Calculated properties

Ac₂Zr₂O₇ in Fd3̄m
functional: DFT (r2SCAN)
mean atoms-in-molecules (AIM) basin volume for Ac: 21.1 Å3
mean atoms-in-molecules (AIM) basin volume for Zr: 10.3 Å3
mean atoms-in-molecules (AIM) basin volume for O: 14.9 Å3

Y₂MgCoC in P4/mmm
functional: DFT (r2SCAN)
Y-site Vzz: -13.9 ×10²¹ V/m²
yttrium electric field gradient (EFG) asymmetry parameter: 0.49
Mg-site Vzz: -1.02 ×10²¹ V/m²
magnesium electric field gradient (EFG) asymmetry parameter: 0.00
magnitude of e²qQ/h at the Mg site: 4.88 MHz
Mg NQR frequency ν_NQR (highest line): 1.47 MHz